1. Nb10W (C2/m, #12): MACE-MPA-0 (machine-learned potential) lowest optical phonon at the zone centre (negative if imaginary) 106.9 cm⁻¹
2. Mo3MnGa2C2 (P3m1): PET-OMat-S (machine-learned potential) lowest optical phonon at the zone centre (negative if imaginary) 77.26 cm⁻¹
3. GaPbBi2 (Fm-3m, #225): LDA lowest optical phonon at the zone centre (negative if imaginary) 59.46 cm⁻¹
4. SrCa2N2 (P-3m1, #164): vdW-DF3-opt2 lowest optical phonon at the zone centre (negative if imaginary) 85.73 cm⁻¹
5. Co4Mn3Fe (Im-3m, #229): MEAM (force field) lowest optical phonon at the zone centre (negative if imaginary) -33.34 cm⁻¹
6. Cd2PtO4 (Cmmm): WC lowest optical phonon at the zone centre (negative if imaginary) 72.31 cm⁻¹
7. EuNi2Ga (P63/mmc): r2SCAN lowest optical phonon at the zone centre (negative if imaginary) 44.28 cm⁻¹
8. Mg3Cd3S4Se2 (P3m1): PET-OMAD-S (machine-learned potential) lowest optical phonon at the zone centre (negative if imaginary) 24.02 cm⁻¹